DFT results

1. hydroxylated α-Al2O3(0001) termination with 15.3 μ-OH/nm², C atom (in C10H14IrO4; bonded to H and 2 C; C-C 1.40 Å) of the adsorbed product of the step O-H* + Ir(acac)3 → O-Ir(acac)2* + Hacac, adsorbed at a surface density of 0.73 × 10¹⁴ per cm²: r2SCAN ΔSCF on r2SCAN+rVV10 geometries (remark: its lab check passed, but had no case like this; the product may have lower forms) core-level C 1s binding energy (from the vacuum level of the adsorbate-free surface, calibrated to one measured line) 288.59 eV
2. adsorbate-free Cu(111), C atom (bonded to 2 H and 2 C; one of 2 alike) of intact adsorbed BuSH, adsorbed at a surface density of 1.14 × 10¹⁴ per cm²: RPBE ΔSCF on r2SCAN+rVV10 geometries (remark: its lab check passed, but had no case like this; the hole is probably overscreened in this small cell) core-level C 1s binding energy (from the Fermi level, calibrated to one measured line) 285.01 eV
3. α-cristobalite SiO2(101) slab terminated by 2.4 Me3SiO and 2.4 OH groups per nm² of surface, C atom (in C2H6N; bonded to 3 H and N; C-N 1.47 Å; one of 2 alike) of reacted Sn(NMe2)4 (split into C4H12N2Sn (with no bond to the surface), C2H6N (on Si) and C3H9N (with CH3 from the slab, with no bond to the surface)), adsorbed at a surface density of 0.61 × 10¹⁴ per cm²: PBEsol ΔSCF on r2SCAN+rVV10 geometries (remark: its lab check passed, but had no case like this; one of several forms of this termination; other products may be lower) core-level C 1s binding energy (from the vacuum level of the adsorbate-free surface, calibrated to one measured line) 289.57 eV
4. adsorbate-free Ru(0001), C atom (in C14H16Ru; bonded to 2 C and Ru, and to Ru of the surface) of reacted Ru(EtCp)2 (split into C14H16Ru (on Ru) and 2 × H (on Ru)), adsorbed at a surface density of 0.99 × 10¹⁴ per cm²: PBEsol ΔSCF on r2SCAN+rVV10 geometries (remark: its lab check passed, but had no case like this; other products may be lower) core-level C 1s binding energy (from the Fermi level, calibrated to one measured line) 284.35 eV
5. adsorbate-free W(110), C atom (in CO; bonded to O, and to 4 W of the surface) of reacted CO2 (split into CO (on W) and O (on W)), adsorbed at a surface density of 0.88 × 10¹⁴ per cm²: r2SCAN ΔSCF on r2SCAN+rVV10 geometries (remark: its lab check passed, but had no case like this; other products may be lower) core-level C 1s binding energy (from the Fermi level, calibrated to one measured line) 284.70 eV
6. bare TiN(100), C atom (bonded to H, 2 C and Ru; one of 5 alike) of intact adsorbed (benzene)(1,3-cyclohexadiene)ruthenium, coverage 0.86 per nm²: RPBE ΔSCF on r2SCAN+rVV10 geometries (remark: its lab check passed, but had no case like this; partly dissociated, with a bond stretched by over 18%) core-level C 1s binding energy (from the Fermi level, calibrated to one measured line) 284.48 eV
7. pristine p(2×2)-reconstructed Si(100) with buckled dimers, C atom (in C5MoO5; bonded to O and Mo; one of 5 alike) of reacted Mo(CO)6 (split into C5MoO5 (on Si) and CO (on Si)), adsorbed at a surface density of 0.85 × 10¹⁴ per cm²: r2SCAN ΔSCF on r2SCAN+rVV10 geometries (remark: its lab check passed, but had no case like this; other products may be lower; less sure, as electrons probably drifted into a level that the hole pulls down) core-level C 1s binding energy (from the vacuum level of the adsorbate-free surface, calibrated to one measured line) 291.82 eV
8. amorphous HfO2 with 6.7 OH groups/nm², C atom (bonded to 2 C and S) of intact adsorbed PhSH, adsorbed at a surface density of 0.84 × 10¹⁴ per cm²: HSE06 ΔSCF on r2SCAN+rVV10 geometries (remark: its lab check passed, but had no case like this; one small patch, and a learned potential made the glass) core-level C 1s binding energy (from the vacuum level of the adsorbate-free surface, calibrated to one measured line) 290.58 eV
9. clean (110)-oriented NiAl surface, C atom (in C4F4; bonded to 2 C, and to Ni and Al of the surface) of reacted hexafluorobutadiene (split into 2 × F (on Al) and C4F4 (on Al and Ni)), adsorbed at a surface density of 1.08 × 10¹⁴ per cm²: PBEsol ΔSCF on r2SCAN+rVV10 geometries (remark: its lab check passed, but had no case like this; other products may be lower) core-level C 1s binding energy (from the Fermi level, calibrated to one measured line) 284.32 eV
10. Mo(110) slab with a p(2×1) array of O adatoms in threefold-coordinated hollows (½ monolayer), C atom (in CH3; bonded to 3 H, and to 3 Mo of the surface) of reacted GaMe3 (split into C2H6Ga (on O) and CH3 (on Mo)), adsorbed at a surface density of 0.89 × 10¹⁴ per cm²: PBEsol ΔSCF on r2SCAN+rVV10 geometries (remark: its lab check passed, but had no case like this; other products may be lower) core-level C 1s binding energy (from the Fermi level, calibrated to one measured line) 283.91 eV
11. bare Si0.5Ge0.5(100) in the p(2×2) buckled-dimer reconstruction, C atom (bonded to 3 H and O) of intact adsorbed MeOH, adsorbed at a surface density of 0.82 × 10¹⁴ per cm²: r2SCAN ΔSCF on r2SCAN+rVV10 geometries (remark: one random arrangement of the alloy; less sure, as electrons probably drifted into a level that the hole pulls down) core-level C 1s binding energy (from the vacuum level of the adsorbate-free surface, calibrated to one measured line) 292.08 eV
12. (0001) surface of β-Si3N4 with NH2 and NH coverages of 6.0 and 6.0 nm⁻², C atom (in C3H9AlNO; bonded to H, O and 2 C) of the adsorbed product of the step N-AlMe(OiPr)* + NH3 → N-Al(NH2)(OiPr)* + CH4 (earlier: AlMe2(OiPr) monomer binds at N-H and loses Me as CH4), adsorbed at a surface density of 0.67 × 10¹⁴ per cm²: r2SCAN ΔSCF on r2SCAN+rVV10 geometries (remark: its lab check passed, but had no case like this; the product may have lower forms) core-level C 1s binding energy (from the vacuum level of the adsorbate-free surface, calibrated to one measured line) 290.39 eV